The reaction O-H* + Hf(OtBu)4 → O-Hf(OtBu)3* + tBuOH (Hf(OtBu)4 = tetrakis(tert-butoxo)hafnium) at a full inhibitor layer of acetic acid (bound by AcOH + OH* → C2H3O2* + H2O; 6.7 per nm²), less one molecule per cell, on amorphous HfO2 with 6.7 OH/nm² (1.19 nm² surface unit cell) was studied in rev-vdW-DF2//r2SCAN+rVV10 (remark: not checked against measurements; a surface atom is drawn up, over an unknown barrier; one patch of a glass that a learned potential made), where its reaction energy to the adsorbed products, relative to the separated reactants equals -0.06 eV and its reaction energy including product desorption, relative to the separated reactants equals 0.19 eV.